| Compound | Space group | Case | Functional | Result |
|---|---|---|---|---|
| LiSmMo2O8 | I-4 | (112) surface | r²SCAN | surface energy 0.6 J/m2 |
| Sr2BiRhO6 | C2/m | gap: own, wavelength: 248, period: 100, width: 30, height: 150 | Meep, on r²SCAN with the gap of VASP's r²SCAN | wire grid's extinction ratio at 248 nm 16.1 dB; wire grid's transmittance at 248 nm 47 % |
| ε-Ag2V4O11 | C2/m | (40-1) surface | r²SCAN | surface energy 0.4 J/m2 |
| AcSiSe3 | P21/c | - | r²SCAN | volume 28 Å³/atom |
| KMgAs | P4/nmm | - | Boltzmann equation in r²SCAN | share of the lattice thermal conductivity that is tunnelling between modes at 300 K by the Boltzmann equation in r2SCAN 1.81 %; ratio of the best direction's lattice thermal conductivity to the worst's at 300 K by the Boltzmann equation in r2SCAN 3.06; lattice thermal conductivity in its worst direction at 300 K by the Boltzmann equation in r2SCAN 1.88 W/(m K); mean width of the phonons, as a share of their frequency, at 300 K by the Boltzmann equation in r2SCAN 1.39 %; mean lattice thermal conductivity in r2SCAN at 300 K 4.47 W/(m K) |
| Mg2GeSiP4 | I-4 | - | Boltzmann equation in r²SCAN | share of the lattice thermal conductivity that is tunnelling between modes at 300 K by the Boltzmann equation in r2SCAN 1.00 %; ratio of the best direction's lattice thermal conductivity to the worst's at 300 K by the Boltzmann equation in r2SCAN 1.02; lattice thermal conductivity in its worst direction at 300 K by the Boltzmann equation in r2SCAN 21.47 W/(m K); mean width of the phonons, as a share of their frequency, at 300 K by the Boltzmann equation in r2SCAN 0.60 %; mean lattice thermal conductivity at 300 K by the Boltzmann equation in r2SCAN 21.65 W/(m K) |
| Sc₁₂Co₆Sn | Im3̄ | - | r²SCAN | density 4.64 g/cm³; energy above competing phases 37 meV/atom; cohesive energy 4.47 eV/atom; states at Fermi level 0.41 per eV per atom |
| calcite-type InBO₃ | - | - | AMSET without the carriers' screening of phonons (r²SCAN's bands fitted to HSE06's, with spin-orbit coupling) | share of polar phonons in the pure crystal's scattering of electrons at 900 K 97 %; ratio of the best axis's peak power factor with electrons at 900 K by AMSET to the worst axis's at that doping 1.5; peak power factor with electrons at 900 K by AMSET along the best axis 2.5 μW/(cm K²); conductivity with 10¹⁹ electrons per cm³ at 900 K by AMSET 10 S/cm; mobility with 10¹⁹ electrons per cm³ at 900 K by AMSET 6 cm²/(V s) |